crystal  symmetry  system  theory  calculated E$_{gap}$ [eV]
monoclinic AlNaAs  C2/m  on the lattice of NaInAs  HSE06  0.24
Ga9In3N2  P-3m1  -  HISS  0.00
cubic Cu$_{4}$As$_{6}$N$_{12}$O  I-43m  at 12 GPa  HSE06  0.00
tetragonal Cd$_{4}$Fe$_{5}$Mn  P4/mmm  -  HSE12  0.00